OH-terminated amorphous HfO₂ (6.7 OH nm⁻²), tris(cyclopentadienyl)lanthanum adsorbed on a full inhibitor layer of (dimethylamino)trimethylsilane (bound by SiMe3(NMe2) + H* → SiC3H9* + C2H7N; 2.5 per nm²), in-plane cell area 1.19 nm² | transition-state theory on optB88-vdW//r2SCAN+rVV10 (remark: not checked against measurements; one patch of a glass that a learned potential made; with estimated vibrations) | Arrhenius desorption activation energy of the intact molecule at 250 °C 1.26 eV | log10(k_des/s⁻¹) for molecular desorption at 150 °C 2.6 | log10(k_des/s⁻¹) for molecular desorption at 250 °C 5.5 | log10(k_des/s⁻¹) for molecular desorption at 350 °C 7.4
α-cristobalite SiO2(101) with 4.9 single silanols per nm², tetrakis(ethylmethylamido)hafnium adsorbed, 1.63 nm² cell | transition-state theory on r2SCAN+rVV10 (remark: not checked against measurements) | Arrhenius desorption activation energy of the intact molecule at 250 °C 1.08 eV | log10 of the pre-exponential for desorption of the adsorbed molecule without reaction, in s⁻¹, at 250 °C 20.1 | log10(k_des/s⁻¹) for molecular desorption at 150 °C 7.2 | log10(k_des/s⁻¹) for molecular desorption at 250 °C 9.7 | log10(k_des/s⁻¹) for molecular desorption at 350 °C 11.4 | log10(k_des/s⁻¹) for molecular desorption at 450 °C 12.6
bare W(110), (cyclopentadienyl)tris(dimethylamido)hafnium adsorbed on a full inhibitor layer of aniline (bound by aniline → C6H6N* + ½ H2; 2.7 per nm²), less one molecule per cell,, 1.48 nm² cell | transition-state theory on optB88-vdW//r2SCAN+rVV10 (remark: not checked against measurements; its electronic state is in doubt; with estimated vibrations) | Arrhenius desorption activation energy of the intact molecule at 250 °C 1.16 eV | log10(k_des/s⁻¹) for molecular desorption at 150 °C 5.3 | log10(k_des/s⁻¹) for molecular desorption at 250 °C 7.9 | log10(k_des/s⁻¹) for molecular desorption at 350 °C 9.7
TiN(111):NH (one NH in each N site of the next layer to grow), bis(cyclopentadienyl)ruthenium adsorbed, in-plane cell area 0.93 nm² | transition-state theory on rev-vdW-DF2//r2SCAN+rVV10 (remark: not checked against measurements) | Arrhenius desorption activation energy of the intact molecule at 250 °C 0.42 eV | log10(k_des/s⁻¹) for molecular desorption at 150 °C 11.5 | log10(k_des/s⁻¹) for molecular desorption at 250 °C 12.5 | log10(k_des/s⁻¹) for molecular desorption at 350 °C 13.1
bare ruthenium(0001), bis(ethylcyclopentadienyl)ruthenium adsorbed on a full inhibitor layer of p-toluidine (bound by toluidine → C7H8N* + ½ H2; 1.9 per nm²), in-plane cell area 1.57 nm² | transition-state theory on r2SCAN+rVV10 (remark: not checked against measurements; with estimated vibrations) | Arrhenius desorption activation energy of the intact molecule at 250 °C 0.77 eV | log10 of the pre-exponential for desorption of the adsorbed molecule without reaction, in s⁻¹, at 250 °C 18.2 | log10(k_des/s⁻¹) for molecular desorption at 150 °C 9.1 | log10(k_des/s⁻¹) for molecular desorption at 250 °C 10.8 | log10(k_des/s⁻¹) for molecular desorption at 350 °C 12.0